Compound; Symmetry; Method; Result
HfNi4Ga3; P4/mmm; r²SCAN; "occupation n_4p per Ga atom 2.5; occupied Ga 4p band centre relative to E_F -4.22 eV"
hexagonal RhAgS2; P63/mmc; r²SCAN; "distance to the convex hull 0.0 meV/atom; cohesive energy 4.02 eV per atom; crystallographic density D_x 5.91 g/cm³"
orthorhombic Rh2Sc5; Ibam; r²SCAN; "rhodium electric field gradient (V_zz) 14.6 ×10²¹ V/m²; asymmetry parameter of the electric field gradient at Rh 0.11"
orthorhombic Ga4La2Sr; Immm; r²SCAN; mean interband ε″ (800–2500 nm) 29
monoclinic OsScLi4O6; C2; r²SCAN; "minimum Os–O interatomic distance 1.97 Å; minimum Li–O interatomic distance 2.06 Å; minimum Sc–O interatomic distance 2.09 Å"
Ca4La2Bi3O2; I4/mmm; r2SCAN+rVV10; "mean Ca Bader volume 14.1 Å3; mean La Bader volume 25.3 Å3; mean Bi Bader volume 50.8 Å3; mean O Bader volume 17.2 Å3"
tetragonal TaLiK2O4; I-4; r2SCAN shifted to the HSE06 gap; "refractive index for 589 nm light polarised normal to the c axis 1.72; c-axis refractive index at 589 nm 1.70"
monoclinic RuHfLi4O6; C2; r²SCAN; net magnetization 0.00 μB per atom
cubic IrMgSb; F-43m; r²SCAN; "C11 172 GPa; C12 96.8 GPa; C44 42.4 GPa"
monoclinic NpSc2Li3S6; C2/m; r²SCAN; "hole mass along the b-axis 3.2 m_0; hole mass 5° off the bc-plane normal 5.0 m_0; hole effective mass at 5° from the c axis 17 m_0"
monoclinic W2FeLiO8; C2/c; r2SCAN+U; Fe spin moment magnitude (with SOC) 4.00 μ_B
orthorhombic ThCrSe3; Pnma; r²SCAN; cell volume per atom 23.8 Å³ per atom
NiGa2S4; P-3m1; r2SCAN+rVV10; normalized first moment of the occupied S 3p projected density of states about the VBM -3.99 eV
orthorhombic ZnLaCsTe3; Cmcm; r2SCAN+rVV10; "mean Cs Bader volume 39.9 Å3; mean La Bader volume 23.1 Å3; mean Zn Bader volume 17.3 Å3; mean Te Bader volume 49.6 Å3"
triclinic C24H26CuO4; P-1; r2SCAN+rVV10; "copper electric field gradient (V_zz) 4.20 ×10²¹ V/m²; asymmetry parameter of the electric field gradient at Cu 0.64; magnitude of e²qQ/h at the Cu site 22.4 MHz; highest ν_NQR(Cu) 11.9 MHz"
orthorhombic AgCa3; Pnma; r²SCAN; "orbital-resolved DOS at E_F for Ca 3d (eV⁻¹ per Ca atom) 0.69; orbital-resolved DOS at E_F for Ag 4d (eV⁻¹ per Ag atom) 0.027"
monoclinic Mg2Li3SbO6; C2/m; r²SCAN; "hole effective mass m_h* at 2° from the (001) normal 1.3 m_0; hole band mass in a direction inclined at 2° to [100] 4.3 m_0; hole mass along the b-axis 6.8 m_0"
monoclinic TbPr2Rb3S6; C2/m; r2SCAN+rVV10; "electron effective mass m_e* along the b direction 0.51 m_0; electron effective mass at 2° from the a axis 0.52 m_0; electron effective mass m_e* at 2° from the (001) normal 0.71 m_0"
tetragonal Au5AgMg2; I4/mmm; r²SCAN; "imaginary part of the dielectric constant due to interband transitions at 3 eV 6.7; imaginary part of the dielectric constant due to interband transitions at 5 eV 4.0"
HfV2Ni9; P4/mmm; r²SCAN; "Drude plasma energy ħΩ_p 1.92 eV; RMS Fermi velocity 1.45 ×10⁵ m/s; ρλ 22.6 ×10⁻¹⁶ Ω m²; lowest free-carrier plasma energy 1.18 eV; largest principal plasma frequency 2.20 eV; ρλ along the most favorable axis 17.2 ×10⁻¹⁶ Ω m²"
CaY2Pd3Al3; Amm2; r²SCAN; "absorption cross section per particle volume (C_abs/V) for a small sphere immersed in water, 400 to 700 nm 21 μm²/μm³; absorption cross section per particle volume (C_abs/V) for a small sphere immersed in water, 700 to 1350 nm 6.7 μm²/μm³"
tetragonal Ga4InZn3Sr2; P-4m2; r²SCAN; (ρλ)_max (worst transport axis) 21.3 ×10⁻¹⁶ Ω m²
tetragonal AlNi4La2Ge3; P-4m2; r²SCAN; K_0 118 GPa
cubic InAuNiY; F-43m; r²SCAN; "imaginary part of the dielectric constant due to interband transitions at 0.5 eV 95; imaginary part of the dielectric constant due to interband transitions at 0.75 eV 44; imaginary part of the dielectric constant due to interband transitions at 1 eV 23; imaginary part of the dielectric constant due to interband transitions at 1.25 eV 17; imaginary part of the dielectric constant due to interband transitions at 1.5 eV 17; imaginary part of the dielectric constant due to interband transitions at 2 eV 11"
BaPt5Au7; Imm2; r²SCAN; "imaginary part of the dielectric constant due to interband transitions at 3 eV 11; imaginary part of the dielectric constant due to interband transitions at 5 eV 6.0"
CuAu2Zn3; Cmmm; r²SCAN; N(E_F) with SOC 0.24 per eV per atom
trigonal Fe2TlBr6Cl2; P-3; r2SCAN+U+rVV10; "electron density-of-states effective mass 0.34 m_0; 300 K effective density of conduction-band states N_C 5.1e+18 cm⁻³; energy offset of the next same-spin conduction band 4.46 eV; opposite-spin CB edge relative to the overall CB minimum 1.10 eV; m_h 13 m_0; hole density-of-states effective mass 11 m_0"
monoclinic SnRh4Sb3; Pm; r²SCAN; mean interband ε″ (800–2500 nm) 18
monoclinic ZrHf4Sc4; C2/m; r²SCAN; mean interband ε″ (800–2500 nm) 39
cubic Ni4Cu3LaO12; Im-3; r2SCAN+U; calculated insulating-spin bandgap 1.33 eV
KCa2(HPO4)(H2PO4)3·2H2O; P1; r²SCAN; "potassium electric field gradient (V_zz) 2.44 ×10²¹ V/m²; asymmetry parameter of the electric field gradient at K 0.36; magnitude of e²qQ/h at the K site 3.56 MHz; highest ν_NQR(K) 1.82 MHz"
monoclinic ordered Ga0.25Al0.75N; Pm; r²SCAN; "gallium electric field gradient (V_zz) 1.29 ×10²¹ V/m²; asymmetry parameter of the electric field gradient at Ga 0.27; magnitude of e²qQ/h at the Ga site 5.34 MHz; highest ν_NQR(Ga) 2.70 MHz"